| crystal | space group | theory | formation energy [eV per atom] |
|---|---|---|---|
| InTiVF6 | C2/c | r2SCAN+U | -2.99 |
| Ca2NiSi | Amm2 | DFT-r2SCAN | -0.41 |
| Rb4NiSbCl12 | Cmmm | r2SCAN+U+rVV10 | -1.50 |
| C6H8N2O4 | P21/c | r2SCAN+rVV10 | -0.44 |
| ordered Hf0.8Ti0.2Ru | P4/mmm | DFT-r2SCAN | -0.84 |
| C11H7AuIN | P-1 | r2SCAN+rVV10 | 0.07 |
| C9H9N3O2S2 | P-1 | r2SCAN+rVV10 | -0.12 |
| RhPd2Ag | R-3m | DFT-r2SCAN | 0.04 |
| ordered TaTe0.5Se1.5 | P-6m2 | r2SCAN+rVV10 | -0.79 |
| C22H26CdN4O6 | C2 | r2SCAN+rVV10 | -0.31 |
| SrHoCuS3 | Cmcm | DFT-r2SCAN | -1.96 |
| LaMgPdGe2 | I-4m2 | DFT-r2SCAN | -0.82 |